DFT results

r2SCAN+rVV10 with independent particles and HSE06's gap, at 589 nm predicts that PbZrO3 (space group R3c) (gap: HSE06, wavelength: 589, thickness: 500) has a refractive index n at 589 nm (below the direct band gap) of 2.40 and a birefringence Δn at 589 nm for a photon energy below the direct gap of 0.035.
r2SCAN gives TiNiAl (space group Cmcm) a largest site-resolved magnetic moment of 0.50 μ_B, a magnetic polarization J of 0.00 T, a magnitude of the spin polarization at the Fermi level of 0.0 % and an energetic preference for ferromagnetism over the lowest-lying alternative ordering of -1 meV per magnetic atom.